We ran HSE on the (110) face of tetragonal Cu1 Hf3 (P4/mmm) (film 11.0 angstroms in thickness) and found that its workfunction is 4.0 eV.
We ran GGA-PBEsol on the (111) face of cubic Cs2UBr6 (cesium hexabromouranate(IV)) (Fm-3m) (film 19.1 angstroms in thickness) and found that its total magnetic moment per atom is 0.2 μB/atom.
When monoclinic Co2 Fe1 N1 Pd1 (P2/m) is calculated with GGA-PBEsol, the a-axis length is 3.736 Å, the b is 3.737 Å and the unit cell dimension c is 3.805 Å.
We ran r²SCAN on a Li_Si center in zinc-blende Si0.5Ge0.5 (1/27 substitution) (remark: doubtful) and found that its energy of substitution is 1.8 eV.
When a (0001)-oriented film of Ca3 Mg4 Y2 (~10 Å thick, indexed on the ordered crystal's axes, outermost Ca replaced by Ba) is calculated with r²SCAN, the mean density of states in a window of roughly ±0.2 eV centred on EF is 1.096 states/eV per atom.
We ran WC on the (001) face of tetragonal Cu8 Sn1 (I4/mmm) (film 3.7 angstroms in thickness) (remark: doubtful: it includes the strain energy of another functional's geometry) and found that its specific surface energy is 1.8 J/m^2.
We ran PET-MAD-S 1.6 (machine-learned potential) on monoclinic Ag1 Ca2 Cu2 (C2/c) and found that its formation enthalpy is -0.2 eV atom⁻¹.
When the (100) face of tetragonal Ca1 Ir1 Ta1 (P4/nmm) (film 4.5 angstroms in thickness) is calculated with r²SCAN, the mean density of states in a window of roughly ±0.2 eV centred on EF is 1.071 states/eV per atom.
When tetragonal Fe1 Ni9 Pt2 (P4/mmm) is calculated with GGA-PBEsol, the mean density of states in a window of roughly ±0.4 eV centred on EF is 1.270 states/eV per atom, the spin polarization near the Fermi level is -48.58 % and the highest spin magnetic moment among all atomic sites is 2.869 Bohr magnetons.
We ran HSE12 on triclinic Ba1 Ca1 O8 Ru2 (P-1) and found that its theoretical largest energy gap near the Fermi level is 3.039 eV, its theoretical HOMO-LUMO gap is 3.039 eV and its highest spin magnetic moment among all atomic sites is 0.970 Bohr magnetons.
When the (010) surface of Hf3Rh2CuGaAl2 (Amm2) (12.4 Å film) is calculated with DFT-LDA, the theoretical electronic band gap is 0.0 eV.
We ran DFT-LDA on a Ga_N⁰ center in hexagonal Cu1 Ga1 N2 Ti4 (P-6m2) (supercell size: 32 atoms) and found that its mean density of states in a window of roughly ±0.4 eV centred on EF is 0.620 states/eV per atom.
When the (001) face of orthorhombic Cu1 Si4 Zr2 (Cmcm) (film 7.3 angstroms in thickness) is calculated with EV93, the workfunction is 3.9 eV.
When tetragonal ordered Si0.5Sn0.5 (I-4m2) is calculated with MS-PBEl, the mean density of states in a window of roughly ±0.4 eV centred on EF is 0.071 states/eV per atom.
We ran optB88-vdW on a V_Bi⁰ center in tetragonal Bi4 Sc5 Te1 (I4/m) (30-atom supercell, referenced to the pure elements) (remark: doubtful: it includes the strain energy of another functional's geometry) and found that its defect formation energy is 3.2 eV.
When a V_O⁰ center (site 3 of 5) in monoclinic Ag1 O8 W2 Y1 (C2/m) (supercell size: 24 atoms) is calculated with RS-DDH, the theoretical HOMO-LUMO gap is 2.732 eV.